Calculated properties

formula, case, functional, remark, magnetic moment of the Co solute [μB]
Co at the (10-11)[1-210] symmetric tilt grain boundary in hcp Ru, "Ru-site substitution, solute areal density 7.6 nm⁻²", r2SCAN, the functionals differ on the solute's moment, 1.53